With DFT (r2SCAN), we obtain for La3Pt4P4 (Immm) a La 5d PDOS at EF (states/eV/La atom) of 0.40, a La 4f PDOS at EF (states/eV/La atom) of 0.060, a Pt 5d PDOS at EF (states/eV/Pt atom) of 0.27 and a P 3p PDOS at EF (states/eV/P atom) of 0.18. With DFT (r2SCAN), we obtain for Ba2Mg12Au7 (No. 174) a Ba 5d PDOS at EF (states/eV/Ba atom) of 1.00 and an Au 5d PDOS at EF (states/eV/Au atom) of 0.046. Calculations on TaNiAs2 (P-3m1) with DFT (r2SCAN) yield a Ta 5d PDOS at EF (states/eV/Ta atom) of 0.72, a Ni 3d PDOS at EF (states/eV/Ni atom) of 0.65, an As 4s PDOS at EF (states/eV/As atom) of 0.044 and an As 4p PDOS at EF (states/eV/As atom) of 0.23. With r2SCAN+U, we obtain for CuNiAuO4 (No. 74) a Cu 3d PDOS at EF (states/eV/Cu atom) of 0.43, a Ni 3d PDOS at EF (states/eV/Ni atom) of 0.21, an Au 5d PDOS at EF (states/eV/Au atom) of 0.45 and an O 2p PDOS at EF (states/eV/O atom) of 0.33. With DFT (r2SCAN), we obtain for Y2HfN3 (No. 71) an Y 4d PDOS at EF (states/eV/Y atom) of 0.26, a Hf 5d PDOS at EF (states/eV/Hf atom) of 0.31 and a N 2p PDOS at EF (states/eV/N atom) of 0.063. With DFT (r2SCAN), we obtain for TiNi4Cu (No. 216) a Ti 3d PDOS at EF (states/eV/Ti atom) of 0.41, a Ni 3d PDOS at EF (states/eV/Ni atom) of 0.68 and a Cu 3d PDOS at EF (states/eV/Cu atom) of 0.060. With DFT (r2SCAN), we obtain for BaPd6Si4 (P-6m2) a Ba 5d PDOS at EF (states/eV/Ba atom) of 0.47, a Pd 4d PDOS at EF (states/eV/Pd atom) of 0.22 and a Si 3p PDOS at EF (states/eV/Si atom) of 0.35. Calculations on Ni2Ta9S6 (No. 189) with DFT (r2SCAN) yield a Ni 3d PDOS at EF (states/eV/Ni atom) of 0.53, a Ta 5d PDOS at EF (states/eV/Ta atom) of 0.43 and a S 3p PDOS at EF (states/eV/S atom) of 0.057. Calculations on Pd5InAl4 (P4/mmm) with DFT (r2SCAN) yield a Pd 4d PDOS at EF (states/eV/Pd atom) of 0.19, an In 5s PDOS at EF (states/eV/In atom) of 0.078, an In 5p PDOS at EF (states/eV/In atom) of 0.30 and an Al 3p PDOS at EF (states/eV/Al atom) of 0.28. Calculations on Ta4Nb4Au (No. 139) with DFT (r2SCAN) yield a Ta 5d PDOS at EF (states/eV/Ta atom) of 0.74, a Nb 4d PDOS at EF (states/eV/Nb atom) of 0.67 and an Au 5d PDOS at EF (states/eV/Au atom) of 0.13. With DFT (r2SCAN), we obtain for Ti4Pt2In5 (No. 10) a Ti 3d PDOS at EF (states/eV/Ti atom) of 0.62, a Pt 5d PDOS at EF (states/eV/Pt atom) of 0.21, an In 5s PDOS at EF (states/eV/In atom) of 0.024 and an In 5p PDOS at EF (states/eV/In atom) of 0.11. With DFT (r2SCAN), we obtain for Rh4Cu5 (No. 139) a Rh 4d PDOS at EF (states/eV/Rh atom) of 1.83 and a Cu 3d PDOS at EF (states/eV/Cu atom) of 0.33. Calculations on Ba6RhPtAu (No. 163) with DFT (r2SCAN) yield a Ba 5d PDOS at EF (states/eV/Ba atom) of 0.56, a Rh 4d PDOS at EF (states/eV/Rh atom) of 0.13, a Pt 5d PDOS at EF (states/eV/Pt atom) of 0.047 and an Au 5d PDOS at EF (states/eV/Au atom) of 0.014. With DFT (r2SCAN), we obtain for MnAlCr4S8 (F-43m) a Mn 3d PDOS at EF (states/eV/Mn atom) of 0.52, an Al 3p PDOS at EF (states/eV/Al atom) of 0.18, a Cr 3d PDOS at EF (states/eV/Cr atom) of 0.64 and a S 3p PDOS at EF (states/eV/S atom) of 0.12. Calculations on Au5Sb3 (No. 123) with DFT (r2SCAN) yield an Au 5d PDOS at EF (states/eV/Au atom) of 0.089, a Sb 5s PDOS at EF (states/eV/Sb atom) of 0.050 and a Sb 5p PDOS at EF (states/eV/Sb atom) of 0.47. Calculations on RhPtAs (No. 216) with DFT (r2SCAN) yield a Rh 4d PDOS at EF (states/eV/Rh atom) of 1.06, a Pt 5d PDOS at EF (states/eV/Pt atom) of 0.53, an As 4s PDOS at EF (states/eV/As atom) of 0.061 and an As 4p PDOS at EF (states/eV/As atom) of 0.44.